Calculated properties

r²SCAN+rVV10 predicts that the ligand transfer F* + Hhfac → hfac* + HF, which hands hfac to a top Si atom (originally bonded to 3 N and 1 F) on β-phase Si$_3$N$_4$(0001) with surface densities of 6.0 nm⁻² for fluorine and 6.0 nm⁻² for NH (1.50 nm² slab cell) (remark: not checked against measurements) has an adsorption energy before reaction (negative if bound) of -0.63 eV, a reaction energy from the separated reactants to the adsorbed products, before desorption of 0.35 eV and an energy change of reaction at infinite separation of reactants and products, using the lowest-energy form of the surface found of 0.62 eV. r²SCAN on r²SCAN+rVV10 geometries predicts that a surface Hf atom (bonded to 6 O, and to Cl of the adsorbate; 0.9 Å below the adsorbate-free surface's top heavy atom; one of 3 alike) beside intact adsorbed Si2Cl6 on bare monoclinic HfO2(-111) (coverage 0.76 per nm²) (remark: at best metastable, as a reacted form is lower) has a ground-state Bader charge of Hf of 2.63 e, a Bader charge on Hf in the core-hole state, including the charge of the hole of 2.75 e and an initial-state Hf 4f7/2 CLS range over like atoms (max − min) of 0.07 eV. r²SCAN+rVV10//rev-vdW-DF2 predicts that a SiH$_3$CH$_3$ adsorbate on Si-terminated Mo$_3$Si(110) bearing 17.7 F atoms nm⁻² (slab cell with a surface area of 1.35 nm²) (remark: the same calculation in rev-vdW-DF2 missed its lab check on clean surfaces; the surface itself rearranges) has a surface binding energy of the adsorbate, E$_b$ (negative if bound) of -0.25 eV. r²SCAN+rVV10 gives a surface O atom (bonded to H and Al, and to Al of the adsorbate; donating an H bond to O; 0.2 Å above the adsorbate-free surface's top heavy atom) beside the adsorbed product of the step O-AlMe2* + H2O2 → O-AlMe(OMe)* + H2O (earlier: AlMe3 monomer binds at O-H and loses Me as CH4) on hydroxylated α-Al2O3(0001), with 15.3 bridging OH per nm² (coverage 0.73 per nm²) (remark: the product may have lower forms) an internuclear distance of the oxygen-hydrogen bond of 0.99 Å, an internuclear distance of the oxygen-aluminum bond of 1.89 Å, an O–Al bond length to the adsorbate of 1.85 Å and a length of the hydrogen bond donated to oxygen, measured between H and the acceptor of 1.78 Å. G0W0@ωB97X-D3(BJ)//ωB97X-D3(BJ) gives gaseous SiH2(py) (name: dihydrido(pyridine)silicon) a binding energy of occupied level 13 counted down from the HOMO, degenerate levels counted once of 19.0 eV. rev-vdW-DF2 predicts that the reaction Cu(hfac)2* + H* → Cu(hfac)* + Hhfac* on Cu(111) (Hhfac: hexafluoroacetylacetone (enol), hfac: hexafluoroacetylacetonate) (remark: this method puts whole depositions too far uphill) has a reaction energy with each species adsorbed separately of 0.15 eV. PBE0-D3(BJ)/SMD//B3LYP-D4 predicts that the Si–N bond-breaking reaction between H$_2$F$_3$⁻ and a cluster mimicking silicon nitride (Si(NHSiH$_3$)F$_2$-NHSiH$_3$) under aqueous conditions (explicit solvation by 3 further H2O, 1 mol dm⁻³ etchant, by an associative mechanism) (remark: this method missed its lab check; rough, as its top isn't a saddle; ωB97M-V's Si-N barriers are far below those from measured etch rates) has a ΔG‡(25 °C, largest rise from reactants or any earlier minimum) of 49.9 kJ/mol and a base-10 logarithm of the per-bond Eyring rate in s⁻¹ at 25 °C and an etchant concentration of 1 mol L⁻¹ of 4.1. ωB97M-V//ωB97X-D3(BJ) gives gaseous ScCl2(NMe2) (name: dichloro(dimethylamido)scandium) (remark: not checked against measurements) an ionization energy without geometry relaxation of 8.86 eV, an IP_ad of 8.24 eV, a vertical electron affinity of 0.84 eV, an EA (adiabatic) of 1.13 eV and a negative-ion vertical detachment energy of 1.32 eV.